Simulation summary

Calculations on the recoil ejection of HfF from the surface of hydroxylated monoclinic HfO2(001), with 7.6 bridging OH per nm², then modified (added HF: 0.9 per nm²) (one trajectory at 0 K in a 1.06 nm² cell, HfF recoiling as a unit along the outward normal with 18.02 eV, with 6 Hf-O bonds to the surface and Hf 1.90 Å under the highest atom, departing fragment: kicked atoms with clinging ligands, less any broken away) with r2SCAN molecular dynamics (remark: may be off, as the trajectory didn't conserve energy well) yield a total on-site magnetic moment of the departing fragment's atoms at 276.21 fs of 0.00 μB.
Calculations on the band of the Si-O stretch of O bonded to Mo and Si (mixed with the symmetric Mo-O stretch of O bonded to Mo and Si; the higher in wavenumber of 2 such; one mode per cell) at the reacting site before the step O-H* + (O)2MoCl3* → (O)3MoCl2* + HCl (earlier: MoCl5 binds at O-H and loses Cl as HCl, then the grafted group loses Cl as HCl to another O-H) on amorphous SiO2 surface model (OH coverage = 4.1 nm⁻²) (in-plane cell area of 1.5 nm²) with r2SCAN+rVV10 (remark: such values missed their lab check in r2SCAN+rVV10; one small patch, and a learned potential made the glass; noisy force constants) yield a vibrational frequency in the harmonic approximation of 964 cm^-1 and a harmonic band position after H → D exchange of 964 cm^-1.